DFT results

rock-salt AgF (Fm-3m) by revPBE -> TO phonon at Γ 133 cm⁻¹ [observed: zone-centre TO phonon 176 cm⁻¹ (low temperature)]
stannite copper cobalt tin sulphide by r2SCAN+rVV10 (remark: the highest polar mode's) -> TO phonon at Γ 350 cm⁻¹
wurtzite GaN (P63mc) by DFT (LDA) (remark: the highest polar mode's) -> TO phonon at Γ 561 cm⁻¹ [observed: zone-centre TO phonon 561 cm⁻¹ (wurtzite, 298 K, E1, Raman)]
fluorite-type strontium dichloride by rev-vdW-DF2 -> TO phonon at Γ 142 cm⁻¹ [observed: zone-centre TO phonon 147 cm⁻¹ (fluorite)]